Calculated properties

When C on Si's site next to interstitial H in diamond cubic Si (Fd-3m) (in its lowest form at each charge) is calculated with DD-r²SCAN, the algebraically smallest eigenvalue of P<sub>ij</sub>, the elastic dipole tensor, in the +1 charge state with E<sub>F</sub> at the valence-band edge (positive if the crystal expands) is -10.0 eV, the intermediate principal component of the defect elastic dipole in charge state +1, Fermi energy at the valence-band maximum, positive for a defect that expands the host is -10.0 eV and the maximum eigenvalue of the elastic dipole tensor P<sub>ij</sub> for q = +1 and E<sub>F</sub> = E<sub>VBM</sub> (positive = expansive) is 1.7 eV. We ran PBEsol on Co-Si divacancy in CoSi (P213) (remark: not checked against measurements) and found that its pairing energy (Si vacancy and Co vacancy, positive = bound) is 0.30 eV. We ran HSE06 on the point defect W<sub>i</sub> in zinc-blende GeSi (remark: a lower state may be missing; spin-orbit coupling matters here, and is left out; less sure for a partly filled d or f shell; this method missed its lab check) and found that its (+/0) charge transition level above the VBM is 0.31 eV and its (+/0) charge transition level below the CBM is 0.78 eV. We ran ωB97M-V/SMD//B3LYP-D4 on the aqueous reaction HF + Si(GeH3)2(OSiH3)2 → SiF(GeH3)(OSiH3)2 + GeH4 (undissociated molecules at 1 mol/L in pure water, no explicit solvent) (remark: checked against only a few measurements; the continuum hydrates HF too weakly) and found that its ΔG of reaction (25 °C) is -145.7 kJ/mol and its E<sub>el</sub>(products) − E<sub>el</sub>(reactants) is -137.6 kJ/mol. When SiF<sub>3</sub>I on the Mo/Si-terminated (110) surface of tetragonal MoSi<sub>2</sub> is calculated with detailed balance with unit sticking on r²SCAN+rVV10//rev-vdW-DF2 (remark: the same calculation in rev-vdW-DF2 missed its lab check on binding energies), the log10 k<sub>des</sub> (s⁻¹) at 200 °C is 8.0, the log10 k<sub>des</sub> (s⁻¹) at 300 °C is 9.3 and the log10 k<sub>des</sub> (s⁻¹) at 400 °C is 10.2. When gaseous TiCp2(OiPr)2 is calculated with PBE0-D3(BJ), the shortest Ti–C bond distance between the central atom and a ligand is 2.417 Å, the longest titanium-carbon distance from centre to ligand is 2.460 Å, the Ti-O bond length (central atom to ligand) is 1.844 Å, the intrinsic atomic orbital partial charge on the central titanium is 1.37 e and the net atomic charge of the central titanium atom by Bader partitioning is 2.06 e. We ran rev-vdW-DF2 on the decomposition of adsorbed Ni(CH<sub>3</sub>NC(CH<sub>2</sub>)NCH<sub>3</sub>) to an adsorbed Ni atom and adsorbed CH<sub>3</sub>NC(CH<sub>2</sub>)NCH<sub>3</sub> on the Si-terminated (111) surface of NiSi<sub>2</sub> (remark: this method puts whole depositions too far uphill) and found that its ΔE<sub>r</sub> (each adsorbed species calculated separately) is -0.32 eV. When the aqueous species GaF(OH)(H<sub>2</sub>O)<sub>4</sub>⁺ (octahedral, S = 0) is calculated with B3LYP-D4/C-PCM with 12 explicit outer waters, the average bond distance r(Ga–F) is 1.923 Å, the mean Ga–O(hydroxo) distance is 1.906 Å, the mean Ga–O(water) bond distance is 2.038 Å, the number of solute–outer water hydrogen bonds with the solute as donor is 9 and the number of hydrogen bonds accepted from outer-sphere water molecules is 5. When single Ag atom on Se-deficient freestanding monolayer GaSe, one Se atom removed from the top surface (transition-state structure for through-plane migration across the sheet) is calculated with r²SCAN+rVV10, the atom height above the monolayer mid-plane is -2.18 Å, the Bader partial charge of silver is 0.19 e, the Hirshfeld magnetic moment of Ag is 0.04 μ_B, the total magnetic moment is 1 μ_B, the minimum Ag–Se distance is 2.47 Å and the minimum Ag–Ga distance is 2.49 Å. We ran LAK + Boltzmann transport with a constant mean free path on NiAsSe (P2<sub>1</sub>3) (geometry optimized at the r²SCAN level) (remark: the same calculation in r2SCAN missed its lab check; the mean Hall coefficient's sign depends on the scattering that is assumed) and found that its low-field Hall coefficient R<sub>0</sub> at T = 295 K is 1.03 ×10⁻¹⁰ m³/C. When the point defect Sc<sub>C</sub> in cubic diamond (C) (q = -1) is calculated with HSE06 (partly with r²SCAN force constants) + T-matrix (remark: not checked against measurements; from a small supercell, whose images affect the defect strongly), the resonance frequency for phonon scattering is 4.6 THz. We ran LAK on r²SCAN geometries on an O atom (neighbours Zn at 1.96 Å (which has 4 O), Zn at 2.04 Å (4 O), In at 2.14 Å (5 O), In at 2.31 Å (4 O); 5.13 Å from the defect) at an O vacancy holding one H (charge 0; as H on metal; the missing O was bonded to 2 In and 1 Ga; nearest metals Ga at 1.7 Å, In at 2.3 Å, In at 3.3 Å, Ga at 3.5 Å and Zn at 3.7 Å) in InGaZnO<sub>4</sub> quenched into the amorphous state at 270 K ps⁻¹ (remark: not checked against measurements; a learned potential made the glass; this form is never the stable one in HSE06) and found that its A<sub>iso</sub>(¹⁷O) is -84.0 MHz, its principal ¹⁷O HFCC (smallest in magnitude) is -71.0 MHz, its intermediate-magnitude ¹⁷O A-tensor principal component is -72.0 MHz and its ¹⁷O hyperfine tensor eigenvalue of greatest magnitude is -109 MHz. We ran PBE0-D3(BJ)//ωB97X-D3(BJ) on the gas-phase ion-pair formation e⁻ + SiMe2(OEt) → SiMe(OEt)⁺ + CH3⁻ + e⁻ (remark: not checked against measurements) and found that its thermodynamic energy threshold E<sub>thr</sub> at 0 K is 10.05 eV. We ran rev-vdW-DF2//r²SCAN+rVV10 on tricarbonyl(trimethylenemethane)ruthenium adsorbed on a full inhibitor layer of bis(dimethylamino)dimethylsilane (bound by SiMe2(NMe2)2 → SiC6H17N2* + ½ H2; 0.7 per nm²) on clean cobalt (0001) surface (slab cell with a surface area of 1.47 nm²) (remark: not checked against measurements) and found that its energy change on adsorption of the intact molecule (negative if bound) is -2.17 eV. We ran optB86b-vdW on a 5-layer stack of BN in Ab Bc Cb Bc Cb stacking (stacking sequence read from the bottom up, capital letters denote anions) (remark: not checked against measurements) and found that its fixed lattice constant (a = a<sub>monolayer</sub>) is 2.510 Å, its areal binding energy per interlayer interface is 25.40 meV/Å^2, its electrostatic potential step Δφ across the slab (vacuum above minus below) is 143.4 mV and its perpendicular 2D polarization P<sub>⊥</sub> (positive from bottom to top) is 1.270 pC/m. We ran r²SCAN+rVV10 on SiHCl<sub>3</sub> adsorbed on the clean Ni(111) surface (coverage 1.20 per nm², reacted: split into SiCl2 (on Ni), H (on Ni) and Cl (on Ni), 1 Si-H and 1 Si-Cl bonds opened) (remark: this method missed its lab check; other products may be lower) and found that its reactive adsorption energy from the gas (negative if exothermic) is -2.86 eV. We ran rev-vdW-DF2 on the reaction Ir(EtCp)(CO)* → Ir(CO)* + (EtCp)* on Ir(111) (remark: this method puts whole depositions too far uphill) and found that its ΔE<sub>r</sub> (each adsorbed species calculated separately) is 0.31 eV. When an unsupported 8-cation-layer HfO<sub>2</sub> (111) slab cleaved from the cubic Fm-3m phase (bare slab, symmetry preserved) is calculated with r²SCAN+rVV10 (remark: not checked against measurements; keeps its phase only while its symmetry is held), the longitudinal surface stress along the 7.13 Å edge of the surface cell (negative if compressive) is 6.43 N/m, the surface stress σ<sub>s</sub> perpendicular to the 7.13 Å cell vector (negative if compressive) is 6.42 N/m and the magnitude of the surface shear stress along the 7.13 Å cell edge is 0.01 N/m. We ran PBE0-D3(BJ)//ωB97X-D3(BJ) on the gas-phase ion-pair dissociation e⁻ + CF<sub>3</sub>CHF → CF<sub>3</sub>CF⁺ + H⁻ + e⁻ (parent molecule: 1,2,2,2-tetrafluoroethyl radical) (remark: not checked against measurements) and found that its thermodynamic energy threshold E<sub>thr</sub> at 0 K is 13.87 eV. We ran LDA on rutile-type TiO<sub>2</sub> with 1 Al and 1 Ta substituted on the Ti sublattice per 8-formula-unit cell (most stable ordering in the search, (110) layer under +2% equibiaxial strain, P1 phase, a ≤ b along the ideal rutile axes, evaluated for one domain at constant strain and 0 K) (remark: the same calculation in r2SCAN+rVV10 missed its lab check; for one orientation of the dopants; the cell is polar, so this may be a frozen ferroelectric's response; undoped rutile TiO2 comes out much too soft) and found that its lowest principal static dielectric constant is 161, its intermediate principal static dielectric constant is 220 and its highest principal value of the static permittivity tensor is 279. When an O atom (bonded to 1 In, 1 Ga and 2 Zn; to 1 In, 1 Ga and 1 Zn without the defect; 3.20 Å from the defect) at an O vacancy holding two H (charge +2; as one H on metal and a hydroxyl; the missing O was bonded to 3 In and 1 Ga; nearest metals In at 2.2 Å, In at 2.2 Å, In at 2.3 Å, Ga at 2.4 Å and In at 3.1 Å) in amorphous indium gallium zinc oxide with an atomic ratio of In:Ga:Zn = 4:1:1 is calculated with HSE06 on r²SCAN geometries (remark: such values missed their lab check; a learned potential made the glass), the ¹⁷O QCC (C_Q) is -2.35 MHz. When the reaction Ti(N(CH3)2)2(NH2)* → Ti(N(CH3)2)2(NH)* + H* on N/Ti-terminated TiN(100) is calculated with RPBE//rev-vdW-DF2, the E<sub>a</sub> from the adsorbed reactant is 0.72 eV. We ran PBEsol on O at the Σ5 (310)[001] symmetric tilt grain boundary in bcc Mo (areal solute density 1.27 atoms/nm²) (remark: the same calculation in r2SCAN missed its lab check) and found that its segregation energy at the most stable site, relative to the most stable site in bulk Mo (negative = bound) is -2.15 eV. When the point defect Ag<sub>Ti</sub> in rutile TiO<sub>2</sub> (P4<sub>2</sub>/mnm) is calculated with HSE06, the shortest Ag–O bond length, q = -2 is 2.11 Å, the off-center displacement of Ag (charge state -2) is 0.00 Å, the shortest Ag–O bond length, q = -3 is 2.17 Å and the off-center displacement of Ag (charge state -3) is 0.00 Å. When V_O in a-In-Ga-Zn-O (In:Ga:Zn = 3:2:1) (mean over samples, Fermi level at the conduction band minimum, against ½O<sub>2</sub>) is calculated with HISS (remark: a learned potential made the glass; not checked against measurements), the defect formation energy at the lowest-energy site, q = +2 is 2.83 eV and the defect formation energy at the lowest-energy site, q = 0 is 2.68 eV. We ran r2SCAN on the point defect Mn<sub>i</sub> in ferroelectric orthorhombic ZrO<sub>2</sub> and found that its shortest Mn–O bond length, q = +4 is 1.84 Å, its shortest Mn–O bond length, q = +1 is 1.91 Å, its shortest Mn–O bond length, q = -1 is 1.97 Å, its shortest Mn–O bond length, q = -2 is 1.94 Å and its shortest Mn–O bond length, q = -3 is 1.93 Å. We ran HSE06 on r²SCAN geometries on an O atom (bonded to 3 In and 1 Zn; 2.83 Å from the defect) at an O vacancy holding one H (charge +1; as H on metal; the missing O was bonded to 4 In; nearest metals In at 2.1 Å, In at 2.2 Å, In at 2.3 Å, In at 2.6 Å and In at 3.5 Å) in amorphous In-Ga-Zn oxide (In:Ga:Zn = 10:1:1) (remark: such values missed their lab check; a learned potential made the glass) and found that its ¹⁷O QCC (C_Q) is -2.87 MHz. We ran RPBE//r²SCAN+rVV10 on the reaction HF(g) → HF(surface, split or whole) on β-Si<sub>3</sub>N<sub>4</sub>(0001) surface bearing 6.0 NH<sub>2</sub> and 6.0 NH per nm², with 2.7 HF per nm² adsorbed (A = 1.50 nm² per surface cell) (remark: not checked against measurements) and found that its mean reaction energy between zero coverage and this coverage is -0.93 eV and its mean energy change of the reaction on going from 1.3 nm⁻² to this coverage is -0.99 eV. We ran CCSD(T)//ωB97X-D3(BJ) on the gas-phase dissociation nPrOH → nPr + OH (parent molecule: 1-propanol) (remark: not checked against measurements) and found that its bond dissociation energy at 0 K is 3.97 eV. When a Ga atom (neighbours O at 1.81, 1.84, 1.90 and 2.30 Å; H at 1.69 Å; nearest metal Zn at 2.93 Å; 1.69 Å from the defect) at interstitial H (charge -1; as H on metal; nearest metals Ga at 1.7 Å, Ga at 1.7 Å, Ga at 2.8 Å, Ga at 3.1 Å and Zn at 3.3 Å) in amorphous indium gallium zinc oxide with an atomic ratio of In:Ga:Zn = 2:1:1 is calculated with r2SCAN (remark: not checked against measurements; a learned potential made the glass; usually not the lowest form at this charge; without the cell's charged background, about 0.2 eV higher per unit of positive charge; with the core hole its sign may differ), the initial-state contribution to the Ga 1s binding energy shift from the average over Ga atoms in the defect-free film is 0.20 eV and the Ga 1s binding energy shift without final-state effects, relative to the same atom in the absence of the defect is 0.18 eV. We ran HSE06 on the point defect Ga<sub>N</sub> in α-GaN (charge +3, spin 1/2, about Cs symmetry, nucleus: N with 4 Ga at 1.89 to 1.97 Å, 4.21 Å from the atom with the most spin) (remark: this charge is never the stable one) and found that its ¹⁴N principal hyperfine coupling constant (smallest in magnitude) is 2.70 MHz, its ¹⁴N A-tensor eigenvalue of intermediate magnitude is 2.74 MHz, its A(¹⁴N) principal value (largest in magnitude) is 4.89 MHz and its core-polarization contribution to the ¹⁴N isotropic hyperfine coupling constant is -0.62 MHz. When an isolated pair of neutral Cr and In atoms (lowest electronic state found, classical scattering by the repulsive part of the potential, by centre-of-mass energy) is calculated with scalar-relativistic Hartree-Fock (remark: not checked against measurements), the momentum-transfer cross section at 100 eV is 4.58 Å², the momentum-transfer cross section at 300 eV is 2.72 Å², the momentum-transfer cross section at 1000 eV is 1.43 Å² and the momentum-transfer cross section at 3000 eV is 0.751 Å².